DFT results

TaRhCu2 (I4/mmm) was studied in PET-MAD-S 1.6 (machine-learned potential), where its B0 equals 197 GPa. Within HSEsol, Sn4CO (P2/m) (remark: without LO-TO splitting) is found to have a maximum zone-center phonon frequency (no LO-TO splitting) of 458 cm-1. Within r2SCAN, NbCoMo4 (Cmm2) ((001) plane strained biaxially by +0.8%) (remark: without LO-TO splitting) is found to have a maximum zone-center phonon frequency (no LO-TO splitting) of 270 cm-1. Within r2SCAN, Ga2SeTe2 (Imm2) ((001) plane strained biaxially by +1%) is found to have a cell length a of 4.188 angstrom, a b of 12.34 angstrom, a lattice parameter c of 5.919 angstrom, a density ρ of 5.141 g/cm³, a mean nearest-neighbour (NN) spacing of 2.478 angstrom and a minimum first-shell distance around Te of 2.655 angstrom. Within r2SCAN, Zr4Si3Ge5 (Cm) is found to have a V/N of 17.7 Å3/atom. Within PET-OMAD-S (machine-learned potential), CsBC (P-6m2) is found to have a V/N of 14.5 Å3/atom. PdAl3 (P21/m) was studied in r2SCAN+SOC, where its V/N equals 15.3 Å3/atom. Mg3ZnO4 (Pmmm) (+2.4% biaxial strain in the (001) plane) was studied in PET-OMAD-S (machine-learned potential), where its E(ε) − E(0) equals 11.93 meV per atom and its mean in-plane stress (negative in compression) equals 8.006 GPa.